Simulation summary

We ran r²SCAN on rhombohedral Sn2AuAg (R3m) and found that its nearest neighbours (Au–Sn) is 2.82 Å and its nearest neighbours (Ag–Au) is 2.90 Å.
We ran r²SCAN on hexagonal AlAu3La (P6_3/mmc) and found that its interband ε2 (0.5 eV) is 82, its interband ε2 (0.75 eV) is 55, its interband ε2 (1 eV) is 34, its interband ε2 (1.25 eV) is 23, its interband ε2 (1.5 eV) is 20 and its interband ε2 (2 eV) is 16.
We ran r2SCAN+U on orthorhombic V6NaO11 (Cmc2_1) and found that its nearest neighbours (V–O) is 1.73 Å and its nearest neighbours (Na–O) is 2.60 Å.
We ran r²SCAN on tetragonal SnGa3Pt4Sr2 (P-4m2) and found that its elastic constant (C11) is 143 GPa, its elastic constant (C12) is 66.9 GPa, its elastic constant (C13) is 94.6 GPa, its elastic constant (C33) is 141 GPa, its elastic constant (C44) is 31.0 GPa and its elastic constant (C66) is 3.5 GPa.
We ran HSE06 on orthorhombic Co2NbScSb2 (Pmn2_1) and found that its computed band gap is 1.20 eV.
We ran r²SCAN on monoclinic MnCu2GeTe2S2 (C2) and found that its volume is 23.1 Å³ per atom.
When tetragonal NbLa2O5 (I4/m) is calculated with r²SCAN, the gap slope with pressure is -18.1 meV/GPa, the computed gap slope with log volume is 2.32 eV, the computed least direct gap slope with log volume is 2.27 eV and the hydrostatic bulk modulus is 128 GPa.
When hexagonal Ni6Ge2As (P-62m) is calculated with r²SCAN, the bulk modulus is 180 GPa.
We ran r²SCAN on orthorhombic Al9Au2Sr3 (Immm) and found that its interband ε2 (0.5 eV) is 58, its interband ε2 (0.75 eV) is 39, its interband ε2 (1 eV) is 30, its interband ε2 (1.25 eV) is 32, its interband ε2 (1.5 eV) is 24 and its interband ε2 (2 eV) is 24.
We ran r²SCAN on Co4InS8 (F-43m) and found that its interband ε2 (0.5 eV) is 16, its interband ε2 (0.75 eV) is 6.6, its interband ε2 (1 eV) is 4.9, its interband ε2 (1.25 eV) is 6.2, its interband ε2 (1.5 eV) is 11 and its interband ε2 (2 eV) is 11.
When monoclinic BaCs2P2O7 (P2_1/c) is calculated with r2SCAN + spin-orbit coupling, the valence spin splitting is 0.00 meV, the valence spin splitting coefficient α is 0.00 eV Å, the conduction spin splitting is 0.00 meV and the conduction spin splitting coefficient α is 0.00 eV Å.
We ran r2SCAN shifted to the HSE06 gap on monoclinic RbNdP4O12 (rubidium neodymium tetraphosphate) (C2/c) and found that its refractive index at 589 nm (along b) is 1.60, its refractive index at 589 nm (at 12° from a) is 1.60 and its refractive index at 589 nm (at 33° from c) is 1.63.
We ran r²SCAN on monoclinic ZnMg2La8 (C2/m) and found that its colour CIELAB (L*) is 87, its colour CIELAB (a*) is -1, its colour CIELAB (b*) is 3 and its colour CIELAB (C*) is 3.
When La9In3N2 (P-3m1) is calculated with r²SCAN, the formation energy is -0.82 eV per atom.
We ran r2SCAN+U+rVV10 on monoclinic MnMg5I12 (C2/m) and found that its sizes of spin moments (with spin-orbit coupling, Mn) is 4.62 μB.
We ran r2SCAN+rVV10 on orthorhombic ThCaBr6 (Pmma) and found that its elastic constant (C11) is 71.0 GPa, its elastic constant (C12) is 26.8 GPa, its elastic constant (C13) is 11.5 GPa, its elastic constant (C22) is 61.3 GPa, its elastic constant (C23) is 22.9 GPa and its elastic constant (C33) is 24.5 GPa.